First-principles data

Q: What does HSE06 give for triclinic Cs$_2$Sb$_2$STe$_3$ (#1)?
A: The theoretical band gap is 1.88 eV.

Q: What does RS-DDH give for rhombohedral Sc$_6$InGaN$_8$ (#160)?
A: The theoretical band gap is 1.25 eV.

Q: What does vdW-DF2 give for cubic CaAgRhH$_6$ (#216)?
A: The theoretical band gap is 2.53 eV.

Task: estimate the PBEsol result for CoCrO3 (R-3).
Answer: theoretical band gap 0.21 eV

Q: What does vdW-DF give for tetragonal MgAg$_2$SnSe$_4$ (#121)?
A: The theoretical band gap is 0.17 eV.

Q: What does LDA give for tetragonal SnPbTi$_2$O$_6$ (#107)?
A: The theoretical band gap is 1.04 eV.

Task: estimate the HISS result for cubic BaSrNb$_2$O$_6$ (#225) (at 10 GPa).
Answer: theoretical band gap 0.00 eV

Q: What does HSE06 give for MgZnSSe (Pmm2) (+2% biaxial strain in the (001) plane, other dimensions held)?
A: The theoretical band gap is 3.00 eV.